First-principles data

When LiAlC (space group F-43m) is calculated with r²SCAN, the volume is 9.8 Å³ per atom. When RbCl3 (space group R-3m) is calculated with r2SCAN+rVV10, the orientation-averaged dn/dp is 40.65 10⁻³ per GPa, the maximum stress-optic coefficient is 47.12 per TPa, the max. AOFM for longitudinal acoustic waves is 66.84 10⁻¹⁵ s³/kg and the largest Brillouin scattering figure of merit n⁷p²/ρv is 1067 10⁻⁹ m² s/kg. When Hf6NiSb2 (space group P-62m) is calculated with r2SCAN, from the Fermi surface, the direction-averaged plasma frequency is 3.33 eV. We ran r2SCAN+U on Li2MnBr4 (space group I-4) and found that its m*_DOS,e is 0.25 mₑ, its smallest splitting between the lowest and next conduction bands near the conduction band minimum is 1.38 eV, its minimum directional electron effective mass is 0.40 mₑ, its heaviest principal electron mass is 0.42 mₑ, its energy separation to the next conduction band at the CBM is 1.44 eV and its hole density-of-states effective mass is 3.68 mₑ. We ran r2SCAN, of the electrons alone, at long wavelengths on Cs2RbLuF6 (space group P2_1/c) and found that its refractive index (RI) is 1.464 and its double refraction is 0.002. When K2PbO3 (space group Cmc2_1) is calculated with r²SCAN, the density is 4.98 g/cm^3, the energy relative to competing phases is 28 meV per atom and the cohesive energy is 3.55 eV/atom. We ran r²SCAN on Sr2MgSi (space group P4/nmm) and found that its formation energy per atom is -0.33 eV/atom. We ran r2SCAN+rVV10 on Ga4SnS4 (space group Pa-3) and found that its formation energy per atom is -0.69 eV/atom. When K4Ba5W7O28 (space group P-4) is calculated with HSE06, on the structure from r2SCAN, of the electrons alone, at long wavelengths, the HSE06 refractive index is 1.700 and the birefringence at the HSE06 level is 0.013. When LiBaCu2Sb2 (space group P-3m1) is calculated with r²SCAN, the formation energy per atom is -0.59 eV/atom. When KYO2 (space group R-3m) (temperature: 300) is calculated with Boltzmann equation in r2SCAN, the mean phonon thermal conductivity at 300 K calculated with the r2SCAN functional is 8.8 W/mK, the lattice contribution to the thermal conductivity along the least conducting axis at 300 K, calculated by solving the BTE with the r²SCAN functional is 4.64 W/mK, the lattice thermal conductivity anisotropy ratio κ_max/κ_min at 300 K (BTE, r2SCAN) is 2.36, the average frequency-normalised phonon linewidth at 300 K (Boltzmann transport, r2SCAN) is 1.8 % and the Wigner coherence term as a fraction of the total lattice thermal conductivity at 300 K (r2SCAN, Boltzmann transport) is 2 %. When AuGaSn (space group P2_13) is calculated with r2SCAN+rVV10, the formation energy per atom is -0.06 eV/atom. When Na2O2 (space group Immm) is calculated with r2SCAN+rVV10, the static ε_r is 4.5. When TlAsO3 (space group Pma2) is calculated with HSE06, the calculated minimum vertical gap between the valence and conduction bands is 4.72 eV, the density is 5.70 g/cm^3 and the energy relative to competing phases is 81 meV per atom. We ran r²SCAN on AgBiSnS3 (space group Pmc21) and found that its density is 5.39 g/cm^3 and its cohesive energy is 3.21 eV/atom. We ran r²SCAN on Er2OS2 (space group P2_1/c) and found that its density is 7.40 g/cm^3 and its energy relative to competing phases is 16 meV per atom.